DFT results

Formula, Case, Functional, Remark, Result
non-polar orthorhombic (Pbcn) HfO2 with Se on 1.56% of the anion sites, unstrained Hf32O63Se supercell, r²SCAN+rVV10, -, Hf effective coordination number 5.8; mean bond length at Hf sites 2.085 angstrom; O effective coordination number 2.9; mean bond length at O sites 2.084 angstrom; Se effective coordination number 3.8; mean bond length at Se sites 2.553 angstrom
a (100) superlattice of anatase TiO2 and HfO2, "3 and 1 cation planes in turn, stress-free, space group P21/m", r²SCAN+rVV10, not checked against measurements, effective coordination number (ECoN) of Hf 5.9; largest deviation of Hf from its ideal lattice site 0.10 angstrom; largest deviation of O from its ideal lattice site 0.18 angstrom